{"formula": "Na2ZrSO6", "sg": "R-3", "xc": "MACE-MPA-0 (machine-learned potential)", "average volume per atom [Å³ per atom]": 10.7}
{"formula": "Sc3Fe2RuSi3", "sg": "Amm2", "xc": "PBEsol+DMFT", "largest screened d-shell local moment in the paramagnetic phase [μB]": 0.410, "max. instantaneous d moment [μB]": 1.762, "quasiparticle mass enhancement": 1.525}
{"formula": "YSc6InN8", "sg": "C2/m", "case": "(001) biaxial strain, ε = +3%", "xc": "GGA-PBEsol", "mh* (harmonic average over directions) [m_e]": 0.380, "strain energy [meV/atom]": 25.09, "average in-plane stress (tensile positive) [GPa]": 10.87}
{"formula": "Y4HfZr3O14", "sg": "R-3m", "case": "(0001) biaxial strain, ε = -3%", "xc": "PET-OMat-S (machine-learned potential)", "average volume per atom [Å³ per atom]": 12.8}
{"formula": "HfCuF6", "sg": "P-3", "xc": "GGA-PBEsol", "enthalpy of formation [eV atom⁻¹]": -2.80}
{"formula": "CaF2-type CoSi2", "xc": "WC", "elastic modulus C44 [GPa]": 92.21, "Hill-averaged Poisson ratio": 0.334, "longitudinal wave speed cL in a polycrystal [km s⁻¹]": 7.541, "isotropic aggregate VS [km s⁻¹]": 3.764, "Debye characteristic temperature from elastic data [K]": 541.1, "experiment": "C44 84 GPa (single crystal, 298 K, ultrasonic), Debye temperature 520 K (calorimetric, low-temperature specific heat)"}
{"formula": "BaIrGe", "sg": "P4/nmm", "xc": "SOGGA", "remark": "doubtful: it relaxed to a cell whose proportions differ from the given one's by over 8%", "enthalpy of formation [eV atom⁻¹]": -0.60}
{"formula": "ZrS2", "sg": "Fd-3m", "xc": "GGA-PBEsol", "computed minimum direct band gap [eV]": 0.280}